DFT results

an N dangling bond (backed by two Si) near the interface of Si3N4 on the polar faces of GaN (4.8 Å into the amorphous Si3N4 from interface 2, the N face, (000-1), of GaN against Si3N4, total charge 0, reaction: N-H + H′2 → N-H′ + HH′) was studied in HISS (remark: one path at one site in one model; not checked against measurements), where its reaction energy (final less initial state) equals 0.00 eV. A Si dangling bond (backed by two Si and one Ge, a model of the Pb1 centre) near the interface of SiO2 layer on Si0.75Ge0.25(001) strained to match silicon in-plane (1.0 Å into the Si0.75Ge0.25 from interface 1, total charge 0, reaction: Si• + HCl → Si-Cl + H) was studied in HISS (remark: one path at one site in one model; not checked against measurements), where its reaction energy (final less initial state) equals 1.24 eV. a regular As-As bond near the interface of Al2O3 on As-terminated In0.5Ga0.5As(001) (1.2 Å into the In0.5Ga0.5As from interface 2, the lower As-terminated (001) face of In0.5Ga0.5As against Al2O3, total charge 0, reaction: As-As + H2 → As-H + H-As) was studied in DFT (r2SCAN) (remark: one path at one site in one model; not checked against measurements), where its reaction energy (final less initial state) equals -0.08 eV. Within r²SCAN+rVV10, a Si dangling bond (backed by three C) near the interface of Al2O3 on 4H-SiC(0001) (0.8 Å into the 4H-SiC from interface 1, the Si face, (0001), of 4H-SiC against Al2O3, total charge 0, reaction: Si• + HF → Si-F + H) (remark: one path at one site in one model; not checked against measurements) is found to have a reaction energy (final less initial state) of 0.12 eV. Within hybrid DFT (HSE06), a Si dangling bond (backed by three C) near the interface of SiO2 on 4H-SiC(11-20) (0.8 Å into the 4H-SiC from interface 2, total charge 0, reaction: Si-H → bare Si + H in a nearby bond) (remark: one path at one site in one model; the bonds that change differ from those named; an end point may not be fully relaxed; the path dips below its end; this method missed its lab check) is found to have a reaction energy (final less initial state) of 2.85 eV. an O vacancy near the HfO2/SiO2/Si0.75Ge0.25(001) interface (Si0.75Ge0.25 strained to Si) (2.6 Å into the amorphous SiO2 from interface 1, the upper (001) face of Si0.75Ge0.25 against SiO2, total charge 0, reaction: among the atoms of Si-Si + H2, a step that breaks H-H and forms Hf-O, Si-H and Si-H) was studied in r²SCAN+rVV10 (remark: one path at one site in one model; the reactants have a lower arrangement; not checked against measurements), where its reaction energy (final less initial state) equals -2.32 eV. Within HISS, regular O atom near the a-HfO2/a-In2O3 interface (6.5 Å into the amorphous In2O3 from interface 1, total charge +1, reaction: O-H → H on another O, sought towards the channel's middle) (remark: one path at one site in one model; the reactants have a lower arrangement; the products have a lower arrangement; not checked against measurements) is found to have a reaction energy (final less initial state) of 0.13 eV. an O vacancy near the monoclinic-HfO2(001)/amorphous-SiO2 interface (2.2 Å into the amorphous SiO2 from interface 1, total charge 0, reaction: Si-Si + H2O → Si-OH + H-Si) was studied in RPBE (remark: one path at one site in one model; an end point may not be fully relaxed; may include a change elsewhere in the stack; not checked against measurements), where its reaction energy (final less initial state) equals -0.78 eV. Within HISS, a •N≡Ga2Al center near the Si3N4 interface with polar Al0.25Ga0.75N surfaces (1.0 Å into the Al0.25Ga0.75N from interface 2, the N face, (000-1), of Al0.25Ga0.75N against Si3N4, total charge 0, reaction: N• + H2 → N-H + H) (remark: one path at one site in one model; the dangling bond's spin starts on another atom; the bonds that change differ from those named; the released atom ends up bonded, not free; an end point may not be fully relaxed; the path dips below its start; the path dips below its end; not checked against measurements) is found to have a reaction energy (final less initial state) of -0.45 eV. a regular Ge-Ge bond near the interface of GeO2 on Ge(001) (1.1 Å into the Ge from interface 1, total charge 0, reaction: Ge-Ge + HF → Ge-F + H-Ge) was studied in DFT (r2SCAN) (remark: one path at one site in one model; not checked against measurements), where its reaction energy (final less initial state) equals 1.27 eV. Within RPBE, normal In-O bond near the interface of a-Al2O3 on a-In3GaZn2O8 (1.7 Å into the amorphous In3GaZn2O8 from interface 1, total charge 0, reaction: among the atoms of In-O + HF, a step that breaks In-O, Zn-O, O-Al and O-H and forms Ga-F, In-O, In-O and O-H) (remark: one path at one site in one model; not checked against measurements) is found to have a reaction energy (final less initial state) of -0.67 eV. A Si dangling bond (backed by three Si, a model of the Pb1 centre) near the interface of SiO2 on Si(001) (model 2) (1.1 Å into the Si from interface 2, total charge 0, reaction: Si-H → H in one of that atom's back bonds) was studied in hybrid DFT (HSE06) (remark: one path at one site in one model; the bonds that change differ from those named; an end point may not be fully relaxed; this method missed its lab check), where its reaction energy (final less initial state) equals 1.46 eV. Within DFT (r2SCAN), an ordinary Si-O bond in the near-interface region of a-SiO2 on a-InGaZnO4, model 2 (2.1 Å into the amorphous SiO2 from interface 1, total charge 0, reaction: Si-O + a free H atom → Si• + H-O) (remark: one path at one site in one model; an end point may not be fully relaxed; the path dips below its end; not checked against measurements) is found to have a reaction energy (final less initial state) of 0.39 eV. Within hybrid DFT (HSE06), intact Si–Si bond close to the Si4O5N2/Si(001) interface (1.0 Å into the Si from interface 1, total charge 0, reaction: among the atoms of Si-Si + HCl, a step that breaks Si-Si and Cl-H and forms Si-H, Si-Cl and Si-H) (remark: one path at one site in one model; not checked against measurements) is found to have a reaction energy (final less initial state) of 0.35 eV. near-interface oxygen vacancy in a-HfO2/a-Al2O3 (0.9 Å into the amorphous HfO2 from interface 1, total charge 0, reaction: among the atoms of the O vacancy + H2, a step that breaks Hf-H, Hf-H and Al-H and forms Hf-H, Hf-H and Al-H) was studied in r²SCAN+rVV10 (remark: one path at one site in one model; not checked against measurements), where its reaction energy (final less initial state) equals 0.00 eV. Within HISS, a Ga dangling bond (two As and one O neighbours) near the interface of Al2O3 on Ga-terminated GaAs(001) (0.8 Å into the GaAs from interface 1, the upper cation-terminated (001) face of GaAs against Al2O3, total charge 0, reaction: Ga-H → bare Ga + H in a nearby bond) (remark: one path at one site in one model; the bonds that change differ from those named; not checked against measurements) is found to have a reaction energy (final less initial state) of 1.58 eV.